Calculated properties

crystal  symmetry  theory  result
CaPdAl₆ intermetallic  P4/mmm  WC  density of states N(E) averaged over approximately E_F ± 0.2 eV 0.295 states/eV per atom
TaWCSi  R3m  LAK  density of states N(E) averaged over approximately E_F ± 0.2 eV 0.677 states/eV per atom; Fermi velocity averaged over the Fermi surface 4.462 10⁵ m/s